{"compound": "O vacancy near the interface of HfO2/SiO2 on Si(001) (model 2)", "system": "a-HfO2 region, 2.0 Å from interface 3 (second interface of SiO2 with HfO2), 3-fold coordinated to Hf", "method": "TASK", "remark": "one site in one model; one charge is only metastable; the glass itself may hold the carrier; the defect moves or rebonds away from this site; a lower structure may be missing; the same calculation in HSE06 missed its lab check", "ε(+2/0) − E_VBM, Si [eV]": 1.74}
{"compound": "N on Si's site with added H near the interface of nitrided SiO2 on Si(001)", "system": "2.6 Å into the Si from interface 1", "method": "r²SCAN", "remark": "one site in one model; one charge is only metastable; includes a wider rearrangement of the stack; the same calculation in HSE06 missed its lab check", "ε(-1/-2) − E_VBM, Si [eV]": 1.14}
{"compound": "interstitial Si near the interface of Si4O5N2 on Si(001)", "system": "1.6 Å into the Si from interface 1, bonded to 1 N + 1 O + 1 Si at charge +2, bonded to 2 Si at charge -1", "method": "HSE", "remark": "one site in one model; one charge is only metastable; the defect moves or rebonds away from this site; this method missed its lab check", "ε(+1/0) − E_VBM, Si [eV]": -0.86, "trap depth below the Si conduction band, +1/0 transition [eV]": 1.99, "+1/0 trap level above the valence band edge of amorphous Si4O5N2 [eV]": 1.64, "(+1/0) charge transition level below the CBM of amorphous Si4O5N2 [eV]": 4.37}
{"compound": "Si-site B complexed with H in the vicinity of the Si(001)–Si3N4 interface", "system": "Si side of interface 1, d = 0.7 Å", "method": "TASK", "remark": "one site in one model; a metastable level in HSE06; includes a wider rearrangement of the stack; the same calculation in HSE06 missed its lab check", "ε(-1/-2) − E_VBM, Si [eV]": 0.98}
{"compound": "oxygen vacancy near the interface of silicon (001) with Al2O3", "system": "0.5 Å into a-Al2O3 from interface 2 (lower Si(001)/a-Al2O3 interface), site bonded to 1 Al and 1 Si", "method": "HSE", "remark": "one site in one model; one charge is only metastable; includes a wider rearrangement of the stack; not converged with the cell's size; a lower structure may be missing; this method missed its lab check", "ε(+2/0) − E_VBM, Si [eV]": -0.27, "trap depth below the Si conduction band, +2/0 transition [eV]": 1.40, "+2/0 trap level above the valence band edge of amorphous Al2O3 [eV]": 3.12, "(+2/0) charge transition level below the CBM of amorphous Al2O3 [eV]": 2.32}
{"compound": "interstitial H near the interface of Si2N2O on Si(001)", "system": "0.5 Å into the Si from interface 1, bonded to 1 Si at charge +1, bonded to 1 Si at charge -1", "method": "HSE", "remark": "one site in one model; a metastable level; not converged with the cell's size; this method missed its lab check", "ε(0/-1) − E_VBM, Si [eV]": 0.48, "trap depth below the Si conduction band, 0/-1 transition [eV]": 0.64, "0/-1 trap level above the valence band edge of amorphous Si2N2O [eV]": 1.98, "(0/-1) charge transition level below the CBM of amorphous Si2N2O [eV]": 3.03}